DFT results

Within PBEsol, monoclinic Zn7Ag5La (100) (space group C2) (4.6 Å film) is found to have a surface energy σ of 1.18 J/m^2.
Within PBEsol, substitutional Zr on the Ti site (Zr_Ti) (site 4 of 4) in monoclinic ordered Hf0.125Ti0.875N (space group C2/m) (1 in 21) is found to have a mean density of states in a window of roughly ±0.4 eV centred on EF of 0.407 states/eV per atom.
The neutral O vacancy (V_O) (site 4 of 4) in monoclinic Ti2ZrCaO7 (space group C2) (33-atom cell, from the pure elements) was studied in SevenNet-l3i5 (machine-learned potential), where its defect formation energy equals 5.62 eV.
Within EAM (force field), tetragonal CuZr4Mg (space group P4/mmm) (remark: without LO-TO splitting) is found to have a top zone-centre optical mode of 286 1/cm.
Within PET-OMat-S+D3(BJ) (machine-learned potential), a sheet of HgHI (space group P1) (1 layer) is found to have a cleavage energy Ecl of 0.13 J/m^2.
tetragonal CdFrP (100) (space group P4/nmm) (15.7 Å film) was studied in PBEsol, where its valence band maximum below the vacuum level equals 2.99 eV.
A neutral S interstitial (S_i) in triclinic Nb5S2 (space group P-1) (28-atom cell) was studied in r²SCAN, where its maximum change in position of a host atom equals 0.549 Å.
Within PET-OMAD-S (machine-learned potential), Cl substituting for P in TaP (space group I41md) (1 in 18) is found to have a substitution energy E_sub of 1.96 eV.
Within PBEsol, a neutral Ag antisite on the Ga site (Ag_Ga) in tetragonal GaAgSc2 (space group P4/mmm) (32-atom cell, from the pure elements) is found to have a defect formation energy of 0.79 eV.
monoclinic Ag5Pt6 (100) (space group C2/m) (14.7 Å film) was studied in vdW-DF-C09, where its work function equals 5.30 eV.
Within HSE06, the (100) surface of YPt3P (space group I4mm) (7.9 Å film) is found to have a mean density of states in a window of roughly ±0.2 eV centred on EF of 0.344 states/eV per atom.
Within r2SCAN+rVV10, tetragonal GaAgMg2S4 (space group I-42m) is found to have a me* of 0.24 mₑ.
Within GAM, Cu4ZnHgSn2Se6Te2 (space group Cm) (remark: doubtful: it includes the strain energy of another functional's geometry) is found to have an enthalpy of mixing ΔH_mix from the Cm end members Cu2HgSnSe3Te and Cu2ZnSnSe3Te of 3.670 meV/atom.
CaMg2S3 (space group P-3m1) was studied in HSE06, where its computed smallest direct gap equals 4.497 eV and its mh* (harmonic average over directions) equals 0.509 mₑ.
Within SG4, monoclinic NbCuO3 (space group P2_1/c) (remark: doubtful) is found to have a mh* (harmonic average over directions) of 2.361 mₑ.
orthorhombic lanthanum yttrium oxide (001) (11.7 Å film) was studied in HISS, where its computed smallest direct gap equals 4.980 eV.
Within r2SCAN+rVV10, rhombohedral AuCo2Sc4 (space group R-3m) is found to have a mean density of states in a window of roughly ±0.2 eV centred on EF of 0.472 states/eV per atom.
Within r2SCAN+SOC, Ga substituting for Pt (site 2 of 5) in Pt5Cu7 (space group P3m1) (20% Ga) is found to have a mean density of states in a window of roughly ±0.4 eV centred on EF of 0.438 states/eV per atom.
Within BEEF-vdW, a neutral Mg antisite on the Pd site (Mg_Pd) (site 1 of 3) in tetragonal In3Pd4MgBa2 (space group P-4m2) (30-atom cell, from the pure elements) (remark: doubtful: it includes the strain energy of another functional's geometry) is found to have a defect formation energy of 1.26 eV.
Within OFR2, trigonal Ir9Nb2Hf (space group P-3m1) is found to have a volume of 14.8 Å3/atom.
Hf3In (space group P63/mmc) was studied in LDA, where its mean density of states in a window of roughly ±0.4 eV centred on EF equals 0.837 states/eV per atom.
Substitutional Sb on the Nb site (Sb_Nb) in trigonal diniobium carbide (space group P-3m1) (1 in 18) was studied in rev-vdW-DF2 (remark: doubtful: it includes the strain energy of another functional's geometry), where its substitution energy E_sub equals 3.13 eV.
monoclinic Co2Sc2Si (100) (space group C2/c) (12.7 Å film) was studied in LDA, where its work function equals 3.84 eV.
Within r²SCAN, orthorhombic Mo5W7 (space group Cmmm) is found to have a mean density of states in a window of roughly ±0.4 eV centred on EF of 0.513 states/eV per atom.